First-principles data

cubic hafnium nitride (HfN) (#225), V_N–H complex, H coordinated by 6 Hf | PBEsol on rescaled r2SCAN geometries (remark: not checked against measurements) | binding energy of interstitial hydrogen to the vacancy excluding ZPE (positive for attraction): 1.77 eV | H–vacancy binding energy (relative to interstitial H, positive for attraction, with r2SCAN ZPE correction): 1.91 eV
V2AlC (P63/mmc), H trapped at a vacancy of Al, H next to 3 V | RPBE on rescaled r2SCAN geometries (remark: not checked against measurements) | binding energy of interstitial hydrogen to the vacancy excluding ZPE (positive for attraction): 1.03 eV | H–vacancy binding energy (relative to interstitial H, positive for attraction, with r2SCAN ZPE correction): 1.00 eV
hexagonal tantalum nitride (TaN) (#187), V_N–H complex, 6 Ta and 2 N around the hydrogen atom | r2SCAN meta-GGA (remark: not checked against measurements) | binding energy of interstitial hydrogen to the vacancy excluding ZPE (positive for attraction): 0.45 eV | interstitial H–vacancy binding energy including zero-point energy (positive = attractive): 0.65 eV
TiC (Fm-3m), H trapped at a vacancy of C, H next to 6 Ti | r2SCAN+rVV10 on rescaled r2SCAN geometries (remark: not checked against measurements) | binding energy of interstitial hydrogen to the vacancy excluding ZPE (positive for attraction): 1.97 eV | H–vacancy binding energy (relative to interstitial H, positive for attraction, with r2SCAN ZPE correction): 2.12 eV
hexagonal Ti$_2$AlC (#194), V_C–H complex, H coordinated by 6 Ti | RPBE on rescaled r2SCAN geometries (remark: not checked against measurements) | binding energy of interstitial hydrogen to the vacancy excluding ZPE (positive for attraction): 0.40 eV | H–vacancy binding energy (relative to interstitial H, positive for attraction, with r2SCAN ZPE correction): 0.49 eV
orthorhombic rhodium silicide (RhSi) (#62), V_Si–H complex, H coordinated by 3 Rh | r2SCAN meta-GGA (remark: not checked against measurements) | binding energy of interstitial hydrogen to the vacancy excluding ZPE (positive for attraction): 1.15 eV | interstitial H–vacancy binding energy including zero-point energy (positive = attractive): 1.15 eV
MoP (P-6m2), H trapped at a vacancy of P, H next to 3 Mo and 1 P | RPBE on rescaled r2SCAN geometries (remark: not checked against measurements) | binding energy of interstitial hydrogen to the vacancy excluding ZPE (positive for attraction): 0.77 eV | H–vacancy binding energy (relative to interstitial H, positive for attraction, with r2SCAN ZPE correction): 0.85 eV
NbN (P-6m2), H trapped at a vacancy of Nb, H next to 2 Nb and 4 N | RPBE on rescaled r2SCAN geometries (remark: not checked against measurements) | binding energy of interstitial hydrogen to the vacancy excluding ZPE (positive for attraction): 0.67 eV | H–vacancy binding energy (relative to interstitial H, positive for attraction, with r2SCAN ZPE correction): 0.71 eV
NbC (Fm-3m), H trapped at a vacancy of Nb, H next to 1 C | PBEsol on rescaled r2SCAN geometries (remark: not checked against measurements) | binding energy of interstitial hydrogen to the vacancy excluding ZPE (positive for attraction): 1.98 eV | H–vacancy binding energy (relative to interstitial H, positive for attraction, with r2SCAN ZPE correction): 2.02 eV
orthorhombic dinickel silicide (Ni$_2$Si) (#62), V_Si–H complex, H coordinated by 5 Ni | r2SCAN+rVV10 on rescaled r2SCAN geometries (remark: not checked against measurements) | binding energy of interstitial hydrogen to the vacancy excluding ZPE (positive for attraction): 1.18 eV | H–vacancy binding energy (relative to interstitial H, positive for attraction, with r2SCAN ZPE correction): 1.18 eV
cubic platinum (Pt) (#225), H bound to a monovacancy, H coordinated by 3 Pt | PBEsol on rescaled r2SCAN geometries (remark: run without spin, though r2SCAN would give the crystal moments) | binding energy of interstitial hydrogen to the vacancy excluding ZPE (positive for attraction): 0.62 eV | H–vacancy binding energy (relative to interstitial H, positive for attraction, with r2SCAN ZPE correction): 0.60 eV
orthorhombic titanium disilicide (TiSi$_2$) (#63), V_Si–H complex, minimum-energy Si position, H coordination: 3 Ti + 3 Si | RPBE on rescaled r2SCAN geometries (remark: not checked against measurements) | binding energy of interstitial hydrogen to the vacancy excluding ZPE (positive for attraction): 0.96 eV | H–vacancy binding energy (relative to interstitial H, positive for attraction, with r2SCAN ZPE correction): 1.01 eV
cubic cobalt (Co) (#225), H bound to a monovacancy, FM state, H 5-fold coordinated to Co | RPBE | binding energy of interstitial hydrogen to the vacancy excluding ZPE (positive for attraction): 0.24 eV | interstitial H–vacancy binding energy including zero-point energy (positive = attractive): 0.26 eV
cubic trinickel aluminide (Ni$_3$Al) (#221), V_Ni–H complex, H coordinated by 5 Ni | r2SCAN+rVV10 on rescaled r2SCAN geometries (remark: not checked against measurements; run without spin, though r2SCAN would give the crystal moments) | binding energy of interstitial hydrogen to the vacancy excluding ZPE (positive for attraction): 0.29 eV | H–vacancy binding energy (relative to interstitial H, positive for attraction, with r2SCAN ZPE correction): 0.29 eV
hexagonal tungsten carbide (WC) (#187), V_C–H complex, 6 W and 8 C around the hydrogen atom | PBEsol on rescaled r2SCAN geometries (remark: not checked against measurements) | binding energy of interstitial hydrogen to the vacancy excluding ZPE (positive for attraction): 0.39 eV | H–vacancy binding energy (relative to interstitial H, positive for attraction, with r2SCAN ZPE correction): 0.57 eV
Al (Fm-3m), H trapped at a vacancy, H next to 3 Al | PBEsol on rescaled r2SCAN geometries | binding energy of interstitial hydrogen to the vacancy excluding ZPE (positive for attraction): 0.39 eV | H–vacancy binding energy (relative to interstitial H, positive for attraction, with r2SCAN ZPE correction): 0.40 eV
hexagonal titanium diboride (TiB$_2$) (#191), V_B–H complex, H coordinated by 1 B | PBEsol on rescaled r2SCAN geometries (remark: not checked against measurements) | binding energy of interstitial hydrogen to the vacancy excluding ZPE (positive for attraction): 1.67 eV | H–vacancy binding energy (relative to interstitial H, positive for attraction, with r2SCAN ZPE correction): 1.73 eV
cubic ruthenium aluminide (RuAl) (#221), V_Ru–H complex, H coordinated by 1 Ru | r2SCAN meta-GGA (remark: not checked against measurements) | binding energy of interstitial hydrogen to the vacancy excluding ZPE (positive for attraction): 0.54 eV | interstitial H–vacancy binding energy including zero-point energy (positive = attractive): 0.60 eV
tetragonal TiAlN$_2$ (#141), V_Al–H complex, H-N coordination number 1, one Ti leaves its site to form the antisite Ti_Al | PBEsol on rescaled r2SCAN geometries (remark: not checked against measurements; the lone vacancy reconstructs, with one Ti atom moved from its own site to a site of Al) | binding energy of interstitial hydrogen to the vacancy excluding ZPE (positive for attraction): 2.22 eV | H–vacancy binding energy (relative to interstitial H, positive for attraction, with r2SCAN ZPE correction): 2.20 eV
Ta2AlC (P63/mmc), H trapped at a vacancy of Al, H next to 3 Ta | r2SCAN+rVV10 on rescaled r2SCAN geometries (remark: not checked against measurements) | binding energy of interstitial hydrogen to the vacancy excluding ZPE (positive for attraction): 1.23 eV | H–vacancy binding energy (relative to interstitial H, positive for attraction, with r2SCAN ZPE correction): 1.18 eV
cubic rhodium aluminide (RhAl) (#221), V_Al–H complex, 2 Rh and 1 Al around the hydrogen atom | PBEsol on rescaled r2SCAN geometries (remark: not checked against measurements) | binding energy of interstitial hydrogen to the vacancy excluding ZPE (positive for attraction): 0.96 eV | H–vacancy binding energy (relative to interstitial H, positive for attraction, with r2SCAN ZPE correction): 0.97 eV
cubic titanium nitride (TiN) (#225), V_Ti–H complex, H coordinated by 1 N | PBEsol on rescaled r2SCAN geometries (remark: not checked against measurements) | binding energy of interstitial hydrogen to the vacancy excluding ZPE (positive for attraction): 1.91 eV | H–vacancy binding energy (relative to interstitial H, positive for attraction, with r2SCAN ZPE correction): 1.87 eV
RuO2 (P42/mnm), H trapped at a vacancy of Ru, H next to 1 O | r2SCAN+rVV10 on rescaled r2SCAN geometries (remark: not checked against measurements; run without spin, though r2SCAN would give the crystal moments) | binding energy of interstitial hydrogen to the vacancy excluding ZPE (positive for attraction): 1.38 eV
orthorhombic dimolybdenum carbide (Mo$_2$C) (#60), V_Mo–H complex, 3 Mo and 1 C around the hydrogen atom | PBEsol on rescaled r2SCAN geometries (remark: not checked against measurements) | binding energy of interstitial hydrogen to the vacancy excluding ZPE (positive for attraction): 0.29 eV | H–vacancy binding energy (relative to interstitial H, positive for attraction, with r2SCAN ZPE correction): 0.24 eV